| Formula | Case | Theory | Largest spin moment on one atom [μB] |
|---|---|---|---|
| NiBiSbTe4 | freestanding sheet | MS2 | 1.221 |
| half-Heusler VFeSb | keeping the NbFeSb lattice | DFT-PBEsol | 0.000 |